Simulation summary

Dy5 S7 in C2/m, no. 12; r²SCAN; K0 85 GPa
Al1 Cu1 Hf1 Pt1 in F-43m, no. 216; r²SCAN; Bader partial charge averaged over Hf sites 1.72 e; Bader partial charge averaged over Pt sites -2.65 e; Bader partial charge averaged over Cu sites -0.59 e; Bader partial charge averaged over Al sites 1.52 e
Si1 Sn1 Sr2 Zn2 in P-6m2, no. 187; r²SCAN; K0 48 GPa
La5Ir2Ag2 in Cmce; r²SCAN; density of states at the Fermi energy including spin-orbit interaction 1.02 per eV per atom
Li1 Mg1 Pt1 Sb1 in F-43m, no. 216; r²SCAN; CIE L* 72; CIELAB red-green coordinate a* 0.00; CIELAB b* -1; chroma C* 1
Ag6TeF12 in R-3; r²SCAN; principal component of the electric field gradient at the silver site 2.14 ×10²¹ V/m²; η of the EFG at Ag 0.87; principal component of the electric field gradient at the tellurium site 1.17 ×10²¹ V/m²; η of the EFG at Te 0.00
Ba2 I8 Pu1 Rb1 in P2/m, no. 10; r2SCAN+U; saturation magnetic polarisation Js 0.092 T
Mn1 O24 P6 W3 in R3, no. 146; r2SCAN+U; ⟨V_Bader⟩(Mn) 9.5 Å^3; ⟨V_Bader⟩(W) 9.2 Å^3; ⟨V_Bader⟩(P) 2.8 Å^3; ⟨V_Bader⟩(O) 16.2 Å^3
Fr6 O1 Po2 in P-3m1, no. 164; r2SCAN+rVV10; distance to the convex hull 0.0 meV/atom; crystallographic density Dx 7.17 g/cm^3; formation energy with SOC -1.097 eV per atom
SrMgPd in Pnma; r²SCAN; small-sphere absorption in water over the 400–700 nm range 30 μm²/μm³; small-sphere absorption in water over the 700–1350 nm range 5.7 μm²/μm³
As10 Te3 in R-3m, no. 166; r2SCAN+rVV10; unscreened intraband plasma energy 1.60 eV; smallest principal Drude plasma energy ħω_p 1.35 eV; solar-weighted absorptance of an optically thick sample 36 %; visible light transmittance of a 10 nm film 10 %; mean interband ε″ (800–2500 nm) 43
C1 O5 Tb2 in Cmcm, no. 63; HSE (remark: 4f levels left out); calculated direct band gap 5.96 eV